DFT results

crystal & system & theory & remark & ¹⁷O QCC (C_Q) [MHz] \\
\hline
reduced-density amorphous InGaZnO₄ (ρ = 5.53 g cm⁻³) & O atom (bonded to 1 In and 2 Ga at 1.85 to 2.13 Å), undefected host, quenched structure no. 5 & HSE06 on r2SCAN geometries & such values missed their lab check; a learned potential made the glass & 3.60 \\